DFT results

A C atom (bonded to H and 2 C) of intact adsorbed 2,2,6,6-tetramethyl-3,5-heptanedione (enol) on bare Cu(111) (coverage 0.67 per nm²) was studied in r2SCAN+rVV10, where its bond distance R(C–H) equals 1.08 Å, its smallest bond length d(C–C) equals 1.38 Å, its maximum bond distance r_max(C–C) equals 1.42 Å and its height relative to the topmost heavy atom of the surface before adsorption equals 3.8 Å. A C atom (in a molecule with no bond to the surface; bonded to H and 2 C; one of 4 alike) of intact adsorbed benzotriazole on ruthenium (0001) bearing a complete H adlayer in the fcc positions (adsorbate coverage of 0.99 per nm²) was studied in r2SCAN+rVV10, where its bond distance R(C–H) equals 1.08 Å, its smallest bond length d(C–C) equals 1.38 Å, its maximum bond distance r_max(C–C) equals 1.40 Å and its height relative to the topmost heavy atom of the surface before adsorption equals 3.8 Å.